Simulation summary

We ran HSE06 at r²SCAN's lattice on a fluorine dopant on a carbon site next to a carbon antisite on the silicon site in 4H-CSi (4H polytype, charge +3, Cs symmetry) and found that its mean C–C distance (defect C to 3 neighbours) is 1.519 Å and its average F–Si bond length over 2 bonds to the defect F is 1.924 Å.